diffusion of the Si vacancy along the coincidence interface of tetragonal MoSi2(110) with Ti(0001), 4:9 surface cells in registry, relative rotation 0.1°, titanium strained by 2.8% and 2.5% | r2SCAN (remark: this method missed its lab check; an idealized interface) | migration barrier in the easiest direction minus the bulk's, plus the segregation energy: 0.28 eV
beta-Si<sub>3</sub>N<sub>4</sub> (P6<sub>3</sub>/m), point defect Tc<sub>Si</sub>, charge -2, spin 1/2, about C1 symmetry, nucleus: Si with 4 N at 1.65 to 1.76 Å, 3.03 Å from the atom with the most spin | DD-PBE0 on HSE06 geometries | local spin population from Voronoi analysis: 0.015 electrons